First-principles data

DFT (PBEsol) gives orthorhombic antipolar ZrO2 (space group No. 61, Pbca) containing dysprosium on 12.5% of its cation sites and charge-balancing oxygen vacancies on 3.12% of its O sites (fully relaxed Zr28Dy4O62 supercell, one special quasi-random structure) (remark: not checked against measurements) a shortest pseudocubic lattice parameter of 5.074 Å, an intermediate axis length of the pseudocubic unit cell of 5.134 Å and a longest pseudocubic lattice parameter of 5.262 Å.

r2SCAN meta-GGA predicts that O-deficient, Mg-doped monoclinic ZrO2 (P21/c), 3.12% of cation sites holding Mg and 1.56% of O sites empty for charge neutrality (on a (001) polar-phase template at +1% epitaxial strain, in its own energetically favored orientation, one Zr31MgO63 quasirandom configuration) (remark: not checked against measurements) has a shortest pseudocubic lattice parameter of 5.121 Å, an intermediate axis length of the pseudocubic unit cell of 5.278 Å and a longest pseudocubic lattice parameter of 5.330 Å.

r2SCAN+rVV10 predicts that the tetragonal P42/nmc phase of Hf0.5Zr0.5O2 with W substituting on 12.5% of the cation sublattice, charge-balanced by vacancies on 6.25% of the cation sites (fully relaxed Zr14Hf12W4O64 supercell, one special quasi-random structure) (remark: not checked against measurements; the tetragonal cell is distorted, and is tetragonal only on average) has a shortest pseudocubic lattice parameter of 5.071 Å, an intermediate axis length of the pseudocubic unit cell of 5.120 Å and a longest pseudocubic lattice parameter of 5.144 Å.

DFT-LDA predicts that P42/nmc-phase ZrO2 whose cation sites are 3.12% Gd and whose anion sites are 1.56% F (fully relaxed Zr31GdO63F supercell, one special quasi-random structure) (remark: not checked against measurements) has a shortest pseudocubic lattice parameter of 5.043 Å, an intermediate axis length of the pseudocubic unit cell of 5.043 Å and a longest pseudocubic lattice parameter of 5.121 Å.

HSE06 hybrid DFT predicts that monoclinic (P21/c) HfO2 with Ti on 37.5% of the cation sites (stress-free, one quasi-random Hf20Ti12O64 cell) (remark: not checked against measurements) has a shortest pseudocubic lattice parameter of 5.018 Å, an intermediate axis length of the pseudocubic unit cell of 5.048 Å and a longest pseudocubic lattice parameter of 5.254 Å.

DFT (PBEsol) gives O-deficient, Ca-doped monoclinic HfO2 (P21/c), 3.12% of cation sites holding Ca and 1.56% of O sites empty for charge neutrality (on a (111) polar-phase template at -2% epitaxial strain, in its own energetically favored orientation, one Hf31CaO63 quasirandom configuration) (remark: not checked against measurements; the monoclinic phase is strongly distorted) a shortest pseudocubic lattice parameter of 5.026 Å, an intermediate axis length of the pseudocubic unit cell of 5.141 Å and a longest pseudocubic lattice parameter of 5.345 Å.

r2SCAN+rVV10 predicts that monoclinic (P21/c) ZrO2 with Bi on 6.25% of the cation sites and compensating vacancies on 1.56% of the O sites (stress-free, one quasi-random Zr30Bi2O63 cell) (remark: not checked against measurements) has a shortest pseudocubic lattice parameter of 5.138 Å, an intermediate axis length of the pseudocubic unit cell of 5.268 Å and a longest pseudocubic lattice parameter of 5.295 Å.

r2SCAN meta-GGA predicts that Si-doped t-Hf0.5Zr0.5O2 (P42/nmc, 6.25% Si on cation sites) (on a (111) polar-phase template at 0% epitaxial strain, in its own energetically favored orientation, one Hf15Zr15Si2O64 quasirandom configuration) (remark: not checked against measurements; the tetragonal cell is distorted, and is tetragonal only on average) has a shortest pseudocubic lattice parameter of 5.052 Å, an intermediate axis length of the pseudocubic unit cell of 5.080 Å and a longest pseudocubic lattice parameter of 5.269 Å.